First-principles data

the reaction Ti(N(CH3)2)4* → Ti(N(CH3)2)3* + N(CH3)2* on Si-terminated C54-TiSi2(111) precovered with 8.8 Si per nm² (1.82 nm² cell) was studied in rev-vdW-DF2 (remark: this method puts whole depositions too far uphill; the surface itself rearranges; the search may have missed a lower arrangement of the layer), where its ΔE<sub>rxn</sub> (species adsorbed separately) equals -0.66 eV.
The etch step F2(g) → F (on a further Si) + F (on its neighbour Si), with the surface's Si-Si parted (the first reaction of F2 near the Si-Si dimer bond of (*Si)2(*SiH)SiH; doped with P; P in place of a subsurface Si, two bonds from the site) on H-terminated Si(100)-(2×1), one H per dimer atom (1.18 nm² cell) was studied in r²SCAN+rVV10 (remark: not checked against measurements; the path was followed in a higher electronic state), where its reaction energy relative to the separated reactants equals -6.09 eV.
The reaction Hf(NMe2)4 → HfC8H24N4(H)* (in which the surface's O-H bond parts, with what it took from the surface in brackets; Hf(NMe2)4 = tetrakis(dimethylamido)hafnium) at a full inhibitor layer of pyrrole (bound by pyrrole + OH* → C4H4N* + H2O; 3.3 per nm²), less one molecule per cell, on amorphous HfO<sub>2</sub> with 6.7 OH/nm² (1.19 nm² cell) was studied in r²SCAN+rVV10 (remark: not checked against measurements; a product has no bond to the surface, and might desorb; one patch of a glass that a learned potential made), where its energy of the adsorbed products relative to the separated reactants equals -1.83 eV.
Within r²SCAN+rVV10, the reaction [C2H5O]* + MoCl5 → Cl* + [C2H5O]MoCl4 at a full inhibitor layer of ethanol (bound by EtOH + OH* → C2H5O* + H2O; 5.6 per nm²), less one molecule per cell, on Cu2O(100) with 5.6 bridging OH per nm² (a model of copper's native oxide) (1.43 nm² cell) (remark: not checked against measurements; in the adsorbed product the ligand only bridges to the surface; other bonds change too) is found to have an energy of the adsorbed products relative to the separated reactants of -1.80 eV.
The reaction [C6H5S]* + Ru(EtCp)2 → EtCp* + [C6H5S]Ru(EtCp) (Ru(EtCp)2 = bis(ethylcyclopentadienyl)ruthenium) at a full inhibitor layer of benzenethiol (bound by PhSH → C6H5S* + ½ H2; 2.8 per nm²) on bare TiN(100) (1.78 nm² cell) was studied in rev-vdW-DF2//r²SCAN+rVV10 (remark: not checked against measurements), where its reaction energy including product desorption, relative to the separated reactants equals 2.59 eV.
the reaction Al(Me-amd)(CH3)* → Al(Me-amd)* + CH3* on Ru(10-11) (Me-amd: N,N'-dimethylacetamidinate) was studied in rev-vdW-DF2 (remark: this method puts whole depositions too far uphill), where its ΔE<sub>rxn</sub> (species adsorbed separately) equals -0.34 eV.
The reaction O-H* + Ru(EtCp)2 → O-Ru(EtCp)* + EtCpH (Ru(EtCp)2 = bis(ethylcyclopentadienyl)ruthenium) at a full inhibitor layer of butanal (bound by butanal + H* → C4H9O*; 3.0 per nm²), less one molecule per cell, on hydroxylated monoclinic ZrO<sub>2</sub> (-111) surface with a bridging OH density of 4.5 nm⁻² (1.33 nm² cell) was studied in ωB97M-V//r²SCAN+rVV10 (remark: not checked against measurements), where its energy of the adsorbed products relative to the separated reactants equals 1.41 eV.
Within optB88-vdW//rev-vdW-DF2, P(CH<sub>3</sub>)<sub>2</sub>* dissociation into PCH<sub>3</sub>* and CH<sub>3</sub>* on the Al-terminated θ-CuAl<sub>2</sub>(001) surface (remark: not checked against measurements) is found to have a ΔE<sub>rxn</sub> (species adsorbed separately) of -0.48 eV.